DFT results

Crystal	Symmetry	Case	Method	Surface energy [J m-2]
cristobalite-type GeO$_2$ (1 0 0) surface	P4$_1$2$_1$2, No. 92	10.0 Å thin film	PET-OMAD-S+D3(BJ) (machine-learned potential)	0.64
KCuO2	Cmcm	(100) surface, 4.5 Å film	PET-MAD-S 1.6 (machine-learned potential)	0.28